Calculated properties

Crystal & Symmetry & Case & Functional & Remark & Result & lab value \\
\hline
Ag(100)|NiO|NiO at −0.4% strain & - & - & r2SCAN & - & work function W 3.72 eV; ΔE_ord 94.7 meV; film force per width F/w 4.12 N/m; work of separation per unit area 0.950 J m-2 & - \\
trigonal FeIrP2Ru & #156 & - & r2SCAN meta-GGA & - & density 10.43 g/cm^3; signed distance to the hull of all other phases (positive above) 137 meV per atom; E_coh per atom 5.39 eV/atom; N(E_F) 0.29 per eV per atom & - \\
Be5Al3B4H & R3m & no spin & r2SCAN meta-GGA & - & volume per atom 9.2 Å³/atom & - \\
L12 Pt3Ti & - & - & GGA-PBEsol & - & density 17.73 g/cm^3; N(E_F) 0.27 per eV per atom & - \\
orthorhombic Cs2Se3Te & #62 & - & HSE06 hybrid DFT & - & theoretical energy band gap 2.36 eV & - \\
tetragonal Lu2N3OY2 & #123 & - & GGA-PBE & - & theoretical energy band gap 0.00 eV & - \\
BaCdOSe & P63mc & - & r2SCAN meta-GGA & - & density 5.62 g/cm^3; signed distance to the hull of all other phases (positive above) -56 meV per atom; E_coh per atom 4.00 eV/atom & - \\
tetragonal LaRuSi3 & #107 & (112) slab & r2SCAN meta-GGA & - & surface energy per unit area 1.37 J m-2 & - \\
tetragonal Ni2PrSi2 & #139 & (001) slab & r2SCAN meta-GGA & on the Pr side of (001), nearest to Pr and Si & r2SCAN activation energy for NH3 dissociation from the gas phase 0.21 eV; E_a(NH3* dissociation, r2SCAN) 0.96 eV; E_TS for NH3 dissociation in r2SCAN 0.21 eV; E_FS(NH3 dissociation, adjacent fragments, r²SCAN) -1.20 eV & - \\
CsCl-type RuSi & Pm-3m & compare: structure & RPBE against the same structure & - & relative energy ΔE_RPBE with respect to the trial's reported lower-energy structure 11 meV per atom & - \\
Ba2OsH6 & Fm-3m & interstitial H & r2SCAN, against HSE06's band edges & - & deepest defect energy level (above the VBM or below the CBM, whichever is closer) 1.07 eV; donor level of interstitial hydrogen below the conduction-band minimum 1.07 eV; acceptor charge transition level referenced to the VBM 2.03 eV & - \\
YbCo2Ge2 & I4/mmm & - & r2SCAN meta-GGA & - & net magnetization 0.00 Bohr magnetons per atom & - \\
monoclinic Br4Cl2InTl & #5 & - & HSE06 hybrid DFT & - & theoretical energy band gap 2.68 eV & - \\
LiMgPdSb & F-43m & - & r2SCAN+rVV10 & - & density 6.33 g/cm^3; signed distance to the hull of all other phases (positive above) 82 meV per atom; E_coh per atom 3.27 eV/atom; N(E_F) 0.09 per eV per atom & - \\
hexagonal Rh2Th & #194 & (10-11) slab & GGA-PBE & - & surface energy per unit area 1.44 J m-2 & - \\
TeZn & - & - & HSE06 hybrid DFT & - & theoretical energy band gap 2.15 eV & band gap 2.26 eV (cubic, 300 K) \\